HSE06+D3 predicts that rhombohedral AlBiO3 in R3c has a calculated band gap E_g of 4.10 eV.